* Ca3AlP3 in Pnma, at 600 K: r²SCAN κL along a 1.2 W/(m K), phonon thermal conductivity along b 2.6 W/(m K), phonon thermal conductivity parallel to c 1.3 W/(m K)